First-principles data

CsAgO2 (space group C2/c, no. 15), at the lattice parameters of RbAgO2 / AK13 / orientationally averaged electronic relative permittivity ε_r,∞ 3.831 / static refractive index n(0) averaged over directions 1.957